DFT results

## cubic AlBa$_{2}$BiO$_{6}$ (Fm$\bar{3}$m)
SevenNet-0 (machine-learned potential) results
K$_{0}$: 123 GPa